Q: What does optB88-vdW//r2SCAN+rVV10 give for the reaction Ru(tmm)(CO)3 → RuC7H6O3* (in which the surface's O-H bond parts; Ru(tmm)(CO)3 = tricarbonyl(trimethylenemethane)ruthenium) at a full inhibitor layer of aniline (bound by aniline + OH* → C6H6N* + H2O; 3.3 per nm²) on La$_{2}$O$_{3}$(0001) (hexagonal, hydroxylated, 10.0 OH/nm²) (supercell area of 1.20 nm²) (remark: not checked against measurements; includes a rearrangement of the surface; other bonds change too; the inhibitors move aside, over an unknown barrier; the slab has a lower form; the surface has many forms, and lower ones may exist)?
A: The reaction energy (from the separated reactants to the adsorbed products) is -0.67 eV.

Task: estimate the rev-vdW-DF2//r2SCAN+rVV10 result for the reaction MoO2(acac)2 → MoO(acac)2* + O* (MoO2(acac)2 = bis(acetylacetonato)dioxomolybdenum) on clean Cu(111) surface (supercell area of 1.48 nm²) (remark: not checked against measurements).
Answer: reaction energy (from the separated reactants to the adsorbed products) -0.39 eV

Task: estimate the rev-vdW-DF2//r2SCAN+rVV10 result for the reaction [C6H5O]* + MoCl5 → Cl* + [C6H5O]MoCl4 at a full inhibitor layer of phenol (bound by phenol → C6H5O* + ½ H2; 5.6 per nm²), less one molecule per cell, on bare TiN(100) (1.78 nm² cell) (remark: not checked against measurements).
Answer: reaction energy (from the separated reactants to the separated products) -0.69 eV

Q: What does optB88-vdW//r2SCAN+rVV10 give for the reaction O-H* + HfCp(NMe2)3 → O-Hf(C5H5)(NMe2)2* + HNMe2 (HfCp(NMe2)3 = (cyclopentadienyl)tris(dimethylamido)hafnium) at a full inhibitor layer of octylphosphonic acid (bound by OctPO3H2 + OH* → PC8H18O3* + H2O; 4.1 per nm²), less one molecule per cell, on amorphous SiO$_{2}$ surface bearing 4.1 OH groups per nm² (supercell area of 1.45 nm²) (remark: not checked against measurements; one patch of a glass that a learned potential made; the reference layer relaxed to a lower form; the slab has a lower form)?
A: The reaction energy (from the separated reactants to the adsorbed products) is 0.31 eV and the reaction energy (from the separated reactants to the separated products) is -0.15 eV.

Task: estimate the rev-vdW-DF2//r2SCAN+rVV10 result for the reaction O-H* + Ru(dmbd)(CO)3 → O-Ru(CO)3(dmbd·H)* (Ru(dmbd)(CO)3 = tricarbonyl(2,3-dimethylbutadiene)ruthenium) on surface-hydroxylated ($\bar{1}$11)-oriented monoclinic HfO$_{2}$ carrying 2.3 terminally bound and 2.3 bridged OH per nm² (supercell area of 1.31 nm²) (remark: not checked against measurements).
Answer: reaction energy (from the separated reactants to the adsorbed products, with the surface annealed) -0.21 eV

Task: estimate the r2SCAN+rVV10 result for the reaction [C6H6N]* + TaCl5 → Cl* + [C6H6N]TaCl4* at a full inhibitor layer of aniline (bound by aniline → C6H6N* + ½ H2; 2.7 per nm²) on clean W(110) surface (supercell area of 1.48 nm²) (remark: not checked against measurements).
Answer: reaction energy (from the separated reactants to the adsorbed products) -1.45 eV

Task: estimate the HSE06-D3(BJ)//r2SCAN+rVV10 result for the reaction Co(C5H5)* + H2 → CoH(C5H5)* + H* (with that H on an atom that held the fragment) on a-Al$_{2}$O$_{3}$/O-Co(C$_{5}$H$_{5}$)* with 7.2 OH nm⁻², formed via O-H* + CoCp2 → O-Co(C$_{5}$H$_{5}$)* + CpH (supercell area of 1.11 nm²) (remark: not checked against measurements; its electronic state is in doubt; one patch of a glass that a learned potential made; the precursor's own reaction is doubtful; the product is barely a minimum; the reference surface isn't in its lowest form; the slab has a lower form).
Answer: reaction energy (from the separated reactants to the adsorbed products) 0.30 eV

Task: estimate the r2SCAN+rVV10 result for the reaction [C9H21NO3Si]H* + Hf(NMe2)4 → [C9H21NO3Si]Hf(NMe2)3* + HNMe2 (Hf(NMe2)4 = tetrakis(dimethylamido)hafnium) at a full inhibitor layer of (3-aminopropyl)triethoxysilane (bound by APTES → SiC9H22NO3* + H*; 1.7 per nm²) on amorphous Si$_{3}$N$_{4}$ film surface with NH$_{2}$ and NH site densities of 4.3 and 4.3 nm⁻², respectively (supercell area of 1.16 nm²) (remark: not checked against measurements; its edge-sharing tetrahedra may be unusually reactive; one patch of a glass that a learned potential made; the reference layer relaxed to a lower form; the slab has a lower form).
Answer: reaction energy (from the separated reactants to the adsorbed products) -0.61 eV

Q: What does optB88-vdW//r2SCAN+rVV10 give for the reaction Zr(NMe2)4 → C8H23N4Zr* + H* (by C-H scission; Zr(NMe2)4 = tetrakis(dimethylamido)zirconium) on disordered RuO2 layer on Ru(0001), with 3.8 OH per nm² (a model of ruthenium's native oxide) (1.57 nm² cell) (remark: not checked against measurements; its electronic state is in doubt; one patch of a glass that a learned potential made)?
A: The reaction energy (from the separated reactants to the adsorbed products) is -3.48 eV.

Task: estimate the rev-vdW-DF2//r2SCAN+rVV10 result for the reaction Ru(C6H6)(chd·H)* + H2 → Ru(chd·H)(H2)* + C6H6 (with the co-reactant's H-H bond parted) on Si(100)-(2×1), with one H on each dimer atom, carrying the product of Si-H* + Ru(C6H6)(chd) → Si-Ru(C6H6)(chd·H)* (supercell area of 1.18 nm²) (remark: not checked against measurements).
Answer: reaction energy (from the separated reactants to the separated products) -0.20 eV

Task: estimate the r2SCAN+rVV10 result for the reaction Ge-H* + MoOCl4 → Ge-Cl* + MoHOCl3 on Si$_{0.5}$Ge$_{0.5}$(100) whose mixed Si-Ge dimers bear OH on Si and H on Ge, on alternating sides of the row (supercell area of 1.22 nm²) (remark: not checked against measurements; one random arrangement of the alloy).
Answer: reaction energy (from the separated reactants to the adsorbed products) -0.91 eV, reaction energy (from the separated reactants to the separated products) -0.24 eV and desorption energy of the gaseous product 0.67 eV

Q: What does optB88-vdW//r2SCAN+rVV10 give for the reaction O-H* + Hf(NMe2)4 → O-Hf(NMe2)3* + HNMe2 (Hf(NMe2)4 = tetrakis(dimethylamido)hafnium) at a full inhibitor layer of pyridine (bound by pyridine → C5H4N* + H*; 2.0 per nm²) on amorphous MoO$_{3}$ surface bearing 4.1 OH groups per square nanometer, a model of the native oxide on Mo metal (supercell area of 1.46 nm²) (remark: not checked against measurements; a structure isn't fully relaxed; its electronic state is in doubt; one patch of a glass that a learned potential made)?
A: The reaction energy (from the separated reactants to the adsorbed products) is -2.33 eV.

Task: estimate the rev-vdW-DF2//r2SCAN+rVV10 result for the reaction Ru(dmpd)* + H2 → RuH(dmpd)* + H* (with that H on an atom that held the fragment) on amorphous WO3 with 4.1 OH per nm² (a model of tungsten's native oxide), carrying the product of O-H* + Ru(dmpd)2 → O-Ru(dmpd)* + Hdmpd (supercell area of 1.46 nm²) (remark: not checked against measurements; one patch of a glass that a learned potential made; the path was followed in a higher electronic state; the precursor's own reaction is doubtful).
Answer: reaction energy (from the separated reactants to the adsorbed products, with the surface annealed) 0.56 eV

Task: estimate the r2SCAN+rVV10 result for the reaction O-[C3H9Si]* + Hf(NMe2)4 → O-Hf(NMe2)3* + [C3H9Si]NMe2 (Hf(NMe2)4 = tetrakis(dimethylamido)hafnium) at a full inhibitor layer of (dimethylamino)trimethylsilane (bound by SiMe3(NMe2) + H* → SiC3H9* + C2H7N; 2.3 per nm²), less one molecule per cell, on hydroxylated rutile SnO$_{2}$(110), with 4.7 terminal OH and 4.7 bridging OH per nm² (supercell area of 1.29 nm²) (remark: not checked against measurements; other bonds change too; sensitive to the slab's thickness).
Answer: reaction energy (from the separated reactants to the adsorbed products) -1.31 eV and reaction energy (from the separated reactants to the separated products) -1.00 eV

Task: estimate the r2SCAN+rVV10 result for the reaction O-H* + Ru(C6H6)(chd) → O-Ru(chd)(C6H6·H)* (Ru(C6H6)(chd) = (benzene)(1,3-cyclohexadiene)ruthenium) on hydroxylated monoclinic ZrO2(-111), with 4.5 bridging OH per nm² (1.33 nm² cell) (remark: not checked against measurements).
Answer: reaction energy (from the separated reactants to the adsorbed products, with the surface annealed) 0.18 eV

Task: estimate the optB88-vdW//r2SCAN+rVV10 result for the reaction MoO2(acac)2 → MoO(acac)2* + O* (MoO2(acac)2 = bis(acetylacetonato)dioxomolybdenum) on clean Pt(111) surface (supercell area of 1.67 nm²) (remark: not checked against measurements; its electronic state is in doubt).
Answer: reaction energy (from the separated reactants to the adsorbed products) -1.25 eV